Simulation summary

TM run on TiTe₂Se (P2₁/m) (remark: doubtful: it includes the strain energy of another functional's geometry) finished: enthalpy of formation = -0.71 eV/atom
MS0 run on Na2AcYTe4 (P2/m) finished: enthalpy of formation = -1.45 eV/atom
HSE06 run on BeHg₃Te₂S₂ (Cmm2) finished: enthalpy of formation = -0.34 eV/atom
r²SCAN run on CaGaAsO (P6₃mc) finished: enthalpy of formation = -1.80 eV/atom
LDA run on Mg₂SeTe (P3m1) finished: enthalpy of formation = -1.02 eV/atom
LDA run on ScInN2 (Cmmm) finished: enthalpy of formation = -1.10 eV/atom
LDA run on HgZn₃S₃Te (P3m1) (remark: doubtful: it includes the strain energy of another functional's geometry) finished: enthalpy of formation = -0.55 eV/atom
SevenNet-l3i5 (machine-learned potential) run on BaTa2O6 (C2/m) finished: enthalpy of formation = -2.97 eV/atom
GGA-PBEsol run on GdScO₂ (R-3m) finished: enthalpy of formation = -2.94 eV/atom
r²SCAN run on RuPtCuAl (Pmmm) finished: enthalpy of formation = -0.43 eV/atom
HSE06 run on Ba₂AuN (R-3m) finished: enthalpy of formation = -0.51 eV/atom
RPA@PBEsol run on quaternary Heusler CrFeCoGe (F-43m) (remark: doubtful: it includes the strain energy of another functional's geometry) finished: enthalpy of formation = -0.03 eV/atom
PET-OMat-S (machine-learned potential) run on Ti₂NiPt (P4mm) finished: enthalpy of formation = -0.56 eV/atom
HSE06 run on Ti₂TaIr (P4₂/mmc) finished: enthalpy of formation = -0.62 eV/atom
PET-OMAD-S (machine-learned potential) run on SrAgP (P-6m2) finished: enthalpy of formation = -0.75 eV/atom
optB88-vdW run on TiMoNiAl (F-43m) finished: enthalpy of formation = -0.24 eV/atom
LDA run on ZrTiGe (I4/mmm) finished: enthalpy of formation = -0.83 eV/atom
AM05 run on ZrPdGeSi (Pmn21) finished: enthalpy of formation = -0.68 eV/atom
GGA-PBEsol run on Sc₄Nb₄Sn₃Ge (I4mm) finished: enthalpy of formation = -0.52 eV/atom
r²SCAN run on Zr₃TaC₂N₂ (R-3m) finished: enthalpy of formation = -1.46 eV/atom
r2SCAN+rVV10 run on TlAlSSe (Pm) (remark: doubtful: it includes the strain energy of another functional's geometry) finished: enthalpy of formation = -0.56 eV/atom
GGA-PBEsol run on ZnYSn2 (P4/mmm) finished: enthalpy of formation = -0.48 eV/atom
LDA run on HfIrGa₅ (P4/mmm) finished: enthalpy of formation = -0.43 eV/atom
LDA run on TiSi₃C₄ (Amm2) (remark: doubtful: it includes the strain energy of another functional's geometry) finished: enthalpy of formation = -0.13 eV/atom
HSE06 run on YCo₂Sn (Fm-3m) (remark: doubtful) finished: enthalpy of formation = -0.48 eV/atom
HSE06 run on HfTiWC₂ (R3m) finished: enthalpy of formation = -0.70 eV/atom
HSE06 run on BeAg2SiO4 (I-4) (remark: doubtful: it includes the strain energy of another functional's geometry) finished: enthalpy of formation = -1.83 eV/atom
HSE06 run on TiNbMoSi₅ (P4/mmm) finished: enthalpy of formation = 0.04 eV/atom
GGA-PBEsol run on Ag₂HgSnS₄ (I-42m) finished: enthalpy of formation = -0.25 eV/atom
MS0 run on YScN2 (Cmmm) (remark: doubtful: it includes the strain energy of another functional's geometry) finished: enthalpy of formation = -1.90 eV/atom
optB88-vdW run on TiAgCuSn (F-43m) finished: enthalpy of formation = 0.11 eV/atom
HSE06 run on YCuGa₅ (P4/mmm) finished: enthalpy of formation = -0.35 eV/atom